Simulation summary

PdZrMoSe₆ in Cm, neutral B in an interstitial position (Bᵢ), 27-atom cell, from the pure elements; r2SCAN+SOC (remark: doubtful: it includes the strain energy of another functional's geometry); defect formation enthalpy ΔH_f: 1.46 eV
SrLa₂RuO₆ in R3̄, neutral O vacancy defect (Vac_O), 30-atom cell, from the pure elements; HSE06 hybrid DFT; defect formation enthalpy ΔH_f: 4.26 eV
Sr₃Ir₄Sn₄ in I4̄2m, neutral Sn-on-Ir antisite (Sn_Ir), 33-atom cell, from the pure elements; r2SCAN+SOC (remark: doubtful: it includes the strain energy of another functional's geometry); defect formation enthalpy ΔH_f: 1.30 eV
ScRu₂Ga₂ in P4/mbm, neutral Sc-on-Ga antisite (Sc_Ga), 30-atom cell, from the pure elements; r2SCAN meta-GGA (remark: doubtful: the cell's symmetry or starting geometry may have kept it from a lower structure); defect formation enthalpy ΔH_f: 0.54 eV
RbMnI₃ in P1̄, neutral I vacancy defect (Vac_I) (2-fold site), 30-atom cell, from the pure elements; BLYP (remark: doubtful: it includes the strain energy of another functional's geometry); defect formation enthalpy ΔH_f: 2.49 eV
CaY₂HfP₄ in P2/m, neutral Ca vacancy defect (Vac_Ca), 32-atom cell, from the pure elements; r2SCAN meta-GGA; defect formation enthalpy ΔH_f: 5.56 eV
CaY₈ in I4/mmm, neutral N in an interstitial position (Nᵢ), 27-atom cell, Y-rich; r2SCAN meta-GGA; defect formation enthalpy ΔH_f: -3.52 eV
YSc₄AlN₆ in P2/m, neutral Sc vacancy defect (Vac_Sc) (site 2 of 2), 24-atom cell, from the pure elements; HSE06 hybrid DFT (remark: doubtful: it includes the strain energy of another functional's geometry); defect formation enthalpy ΔH_f: 10.04 eV
Bi₂STeI₂, neutral S-on-Te antisite (S_Te) in a sheet, 36-atom cell, from the pure elements; r2SCAN meta-GGA; defect formation enthalpy ΔH_f: -0.31 eV
Pt₃GaO₈ in R3̄m, neutral Ga-on-Pt antisite (Ga_Pt), 24-atom cell, from the pure elements; rVV10; defect formation enthalpy ΔH_f: -2.14 eV
Sr₅Ca₂ in C2/m, neutral Ca vacancy defect (Vac_Ca), 28-atom cell, Ca-rich; HSE06 hybrid DFT (remark: doubtful: it includes the strain energy of another functional's geometry); defect formation enthalpy ΔH_f: 1.02 eV
ordered Sc₀.₅Ga₀.₂₅Al₀.₂₅N in Pm, neutral Sc-on-Al antisite (Sc_Al), 32-atom cell, from the pure elements; DFT (PBEsol); defect formation enthalpy ΔH_f: -0.44 eV
CaH₂F₄ in Fddd, neutral F vacancy defect (Vac_F), 28-atom cell, from the pure elements; r2SCAN+D4 (remark: doubtful: it includes the strain energy of another functional's geometry); defect formation enthalpy ΔH_f: 6.57 eV
ordered Ga₀.₇₅Al₀.₂₅Sb in Amm2, neutral Sb vacancy defect (Vac_Sb) (next to 2 Al and 2 Ga), 32-atom cell, from the pure elements; DFT (PBEsol); defect formation enthalpy ΔH_f: 2.98 eV
TiAu₈ in I4/mmm, neutral Au vacancy defect (Vac_Au) (next to 11 Au and 1 Ti), 27-atom cell, Au-rich; SOGGA11 (remark: doubtful: it includes the strain energy of another functional's geometry); defect formation enthalpy ΔH_f: 0.69 eV
Sc₆BSe₅ in C2/m, neutral Se vacancy defect (Vac_Se) (site 3 of 3), 36-atom cell, from the pure elements; r2SCAN+D3(BJ)-ATM; defect formation enthalpy ΔH_f: 4.56 eV
PtPdAl in Pnma, neutral Al vacancy, 24-atom cell, from the pure elements; rev-vdW-DF2 (remark: doubtful: it includes the strain energy of another functional's geometry); defect formation enthalpy ΔH_f: 3.17 eV
Cs2SnBr4I2 in I4/mmm, neutral I-on-Br antisite, 36-atom cell, from the pure elements; r2SCAN meta-GGA; defect formation enthalpy ΔH_f: 0.53 eV
Cd6HgS6Se in R3m, neutral S vacancy (site 1 of 6), 42-atom cell, from the pure elements; r2SCAN meta-GGA; defect formation enthalpy ΔH_f: 1.81 eV
Zr₃Ta₄C₇ in P1, neutral Ta vacancy defect (Vac_Ta) (site 3 of 4), 42-atom cell, from the pure elements; r2SCAN meta-GGA; defect formation enthalpy ΔH_f: 5.52 eV
Pb3SnS3Se in R3m, neutral S-on-Se antisite, 32-atom cell, from the pure elements; r2SCAN meta-GGA (remark: doubtful: the cells may differ in a second way, such as a distortion that only some of them made, so their differences needn't come from the stated change); defect formation enthalpy ΔH_f: -0.06 eV
Ta2Se, neutral Ta vacancy (13-fold site) in a sheet, 54-atom cell, Se-rich; optB88-vdW (remark: doubtful: it includes the strain energy of another functional's geometry); defect formation enthalpy ΔH_f: -0.22 eV
GeTe, neutral Ge-on-Te antisite (Ge_Te) in a sheet, 32-atom cell, Te-rich; PET-OMAD-S (machine-learned potential); defect formation enthalpy ΔH_f: 1.27 eV
BaPbHgO₂Br₂ in Cm, neutral O vacancy defect (Vac_O) (4-fold site), 28-atom cell, from the pure elements; DFT (PBEsol); defect formation enthalpy ΔH_f: 2.52 eV